chalcopyrite CdSb$_{2}$Si by r²SCAN → theoretical smallest valence-to-conduction band separation at the same k-point 0.57 eV
O$_{12}$Sc$_{6}$Se in No. 148 by HSE06 → theoretical smallest valence-to-conduction band separation at the same k-point 4.82 eV, theoretical E$_{gap}$ with SO coupling 4.82 eV, mass per unit volume 4.34 g/cm^3, E$_{hull}$ (compound itself excluded from the hull) 23 meV/atom
Br$_{6}$OSi$_{2}$ in No. 205 by HSE06 → theoretical smallest valence-to-conduction band separation at the same k-point 5.78 eV, mass per unit volume 2.08 g/cm^3, E$_{hull}$ (compound itself excluded from the hull) 19 meV/atom
Mg$_{5}$Se$_{7}$Zn$_{2}$ in No. 156 by HSE06 → theoretical smallest valence-to-conduction band separation at the same k-point 1.18 eV
C$_{2}$KN$_{4}$Sc in No. 60 by HSE06 → theoretical smallest valence-to-conduction band separation at the same k-point 4.61 eV
AlTe$_{2}$Tl in No. 140 by HSE06 → theoretical smallest valence-to-conduction band separation at the same k-point 1.10 eV
K$_{2}$O$_{6}$SnTe in No. 146 by HSE06 → theoretical smallest valence-to-conduction band separation at the same k-point 4.56 eV, mass per unit volume 4.49 g/cm^3, E$_{hull}$ (compound itself excluded from the hull) 7 meV/atom
La$_{2}$MgO$_{4}$ in No. 64 by HSE06 → theoretical smallest valence-to-conduction band separation at the same k-point 4.67 eV, theoretical E$_{gap}$ with SO coupling 4.64 eV